DFT results

Q: What does HSEsol give for InZnPd₄Sc₂ in R3̄m, no. 166?
A: The density of states within about 0.4 eV of the Fermi level is 0.409 states/eV per atom.

Q: What does DFT (PBEsol) give for neutral Si on the Ge site (site 2 of 8) in SnGe₄Si in Pm, no. 6 (24-atom cell)?
A: The density of states within about 0.4 eV of the Fermi level is 0.078 states/eV per atom.

Task: estimate the HSE06 hybrid DFT result for substitutional Mn on the Si site in 1T-SiTe₂ (1 in 9) (remark: doubtful).
Answer: density of states within about 0.4 eV of the Fermi level 0.260 states/eV per atom and net spin moment of the cell 2.619 μB

Q: What does DFT (PBEsol) give for neutral Ga on the Ti site in ordered Hf₀.₅Ti₀.₅NiCuGa in P4̄m2, no. 115 (32-atom cell)?
A: The density of states within about 0.4 eV of the Fermi level is 0.471 states/eV per atom.

Q: What does HISS give for a freestanding sheet of SnTaSSe₃?
A: The density of states within about 0.4 eV of the Fermi level is 0.258 states/eV per atom.

Q: What does r2SCAN+SOC give for substitutional Zn on the Mg site in Rh₅Mg₂B₂Ge in P4/mbm, no. 127 (25% Zn)?
A: The density of states within about 0.4 eV of the Fermi level is 0.213 states/eV per atom.

Q: What does DFT (PBEsol) give for neutral Eu on the Bi site in Bi₂EuO₄Br in P4/mmm, no. 123 (32-atom cell)?
A: The density of states within about 0.4 eV of the Fermi level is 0.845 states/eV per atom, the spin polarisation near the Fermi level is 99.80 %, the net spin moment of the cell is 30 μB and the largest spin moment on one atom is 6.203 μB.

Task: estimate the DFT (PBEsol) result for a neutral Ca-site vacancy (3-fold site) in Ca₂BN in C2/m, no. 12 (24-atom cell).
Answer: density of states within about 0.4 eV of the Fermi level 0.336 states/eV per atom

Q: What does rev-vdW-DF2 give for substitutional Ag on the Rh site (next to 10 Ir and 2 Rh) in Rh₃Ir₅ in Cmmm, no. 65 (1 in 12)?
A: The density of states within about 0.4 eV of the Fermi level is 1.103 states/eV per atom.

Q: What does DFT (PBEsol) give for Rh₂Cr in I4₁/amd, no. 141?
A: The density of states within about 0.4 eV of the Fermi level is 1.042 states/eV per atom, the spin polarisation near the Fermi level is 27.93 %, the shear modulus (Hill average) is 159.6 GPa, the Young's modulus (Hill average) is 395.7 GPa, the elastic constant C11 is 416.5 GPa and the elastic constant C12 is 191.5 GPa.

Task: estimate the r2SCAN meta-GGA result for V₇Ta₃Ge₆ in P6̄2m, no. 189.
Answer: density of states within about 0.4 eV of the Fermi level 0.623 states/eV per atom

Task: estimate the vdW-DF result for a neutral Al vacancy in Pd5Au2Al in I4/mmm (32-atom cell).
Answer: density of states within about 0.4 eV of the Fermi level 0.773 states/eV per atom